Simulation summary

compound; symmetry; system; functional; remark; result
amorphous InZnO_x (In/Zn = 1/5); -; "Zn atom (bonded to 4 O; 2.88 Å from the defect) at an O vacancy holding two H (charge +2; as one H on metal and a hydroxyl; the missing O was bonded to 2 In and 2 Zn; nearest metals Zn at 1.9 Å, Zn at 1.9 Å, In at 2.6 Å, In at 2.9 Å and Zn at 3.3 Å)"; DFT (r2SCAN); "such values missed their lab check; a learned potential made the glass"; "⁶⁷Zn NMR quadrupolar coupling parameter C_Q 23.6 MHz; ηQ 0.85"
the aqueous oxidation of the Si-C bond of Si(OH)F2-CH3 (a cluster model of a low-k organosilicate) by H2O2 with F⁻; -; 3 further explicit waters, etchant at 1 mol/L, its parts already together, multistep oxidation; PBE0-D3(BJ)/SMD//B3LYP-D4; "this method missed its lab check; the change with temperature is unreliable"; log10 of the reaction rate per bond in 1/s from the Eyring equation at 80 °C with the preassociated etchant complex at 1 M -5.2
C40 TaSi2(0001) / 4 atomic planes of hcp Ru(0001) / C40 TaSi2(0001) junction; -; bottom-up, matched 1:3:1 in-plane cells, ≤ 1.3% lattice strain, aligned close-packed directions; RPBE; "the same calculation in r2SCAN missed its lab check; an idealized interface; a layer is distorted or partly rebuilt; a lower structure may exist"; work of adhesion (between the lower TaSi2 and the Ru) 4.42 J/m²
bare Co(0001); -; ordered monolayer of the phosphonic acid C10H6F17O3P (R-PO(OH)2 → RPO3* + H2, R = 1H,1H,2H,2H-perfluorodecyl), 3.81 molecules per nm², 2 per cell; rev-vdW-DF2; this kind of calculation missed its lab check; z_max(molecules) − z_max(uncoated surface), excluding H atoms 15.3 Å
clean Ir(111) surface; -; "surface Ir atom (bonded to 9 Ir, and to C of the adsorbate; 0.1 Å above the adsorbate-free surface's top heavy atom) beside the adsorbed product of the step OMe* → H2C=O* + H* (earlier: OMe is adsorbed alone), at a coverage of 0.98/nm²"; RPBE ΔSCF on r2SCAN+rVV10 geometries; the product may have lower forms; "Ir 4f7/2 binding energy (referenced to the Fermi level, calibrated to one measured line) 60.46 eV; Ir 4f7/2 binding energy shift relative to the substrate peak -0.35 eV"
Ta(110) clean surface; -; "reaction TiCl3* → TiCl2* + Cl* (further dissociation; following TiCl4 → TiCl3* + Cl*; the grafted Ti is bonded to four Ta of the surface), cell cross-section 1.23 nm² parallel to the surface"; r2SCAN+rVV10; -; "ZPVE correction to the barrier height, referenced to the path's starting point -0.01 eV; zero-point vibrational energy (ZPVE) correction to the reaction energy 0.00 eV"
wurtzite GaN; P63mc; O on N's site next to a vacancy of Ga, net spin 2 μB at charge 0 and 1 μB at charge -1; DD-r2SCAN + one-dimensional multiphonon theory with HSE06 coupling; "the spin is unsure; the carrier changes its orbital on the way; from an extrapolated curve; other routes probably dominate; such values missed their lab check badly, and real capture can be far faster"; electron-capture cross section of the 0 charge state at 300 K, direct multiphonon process 1.3e-24 cm²
fluorine-doped In₂O₃ (Ia-3) containing 4.8×10²⁰ cm⁻³ of substitutional F_O (1.04% of that sublattice); -; periodically repeated neutral dopants, lattice constants fixed at the undoped r2SCAN values, no SOC; LAK on r2SCAN geometries; not checked against measurements; penetration of the Fermi level into the conduction band of the impurity-free host with as many electrons in a uniform positive background 0.814 eV